α-cristobalite SiO<sub>2</sub>(101) surface with 4.9 single silanol groups per nm², band of the Si-O stretch of O bonded to Hf and Si (mixed with the symmetric Hf-O stretch of O bonded to Hf and Si; the higher in wavenumber of 2 such; one mode per cell) at the reacting site after the step Hf-O-H* + SiCl4 → Hf-O-SiCl3* + HCl (earlier: HfCl4 binds at O-H and loses Cl as HCl, then H2O replaces the grafted group's Cl with OH, releasing HCl (three times)), supercell cross-section 1.6 nm²; r²SCAN+rVV10 (remark: the product may have lower forms); average bond length for the stretching mode: 1.608 Å; Cartesian interatomic force constant along the bond: 26.8 eV/Å²; relative weight of the specified vibration in the band: 52 %
otherwise H-covered Si(110), band of the Si-H stretch of SiH bonded to Ge and two Si (one mode per cell) at the reacting site after the step Si2H6(g) → Si2H5* + H* (at two bonded surface atoms (bare Ge and bare Ge)), 1.3 nm² cell; DFT (PBEsol) (remark: the product may have lower forms); average bond length for the stretching mode: 1.508 Å
clean β-Si<sub>3</sub>N<sub>4</sub>(0001) surface, band of the N-C stretch of CH3 bonded to N (mixed with the rock of CH3 bonded to C; the higher in wavenumber of 2 such; one mode per cell) at the reacting site after the step Hf(NEtMe)4 → Hf(NEtMe)3* + NEtMe*, supercell cross-section 1.5 nm²; DFT (PBEsol) (remark: the product may have lower forms); average bond length for the stretching mode: 1.451 Å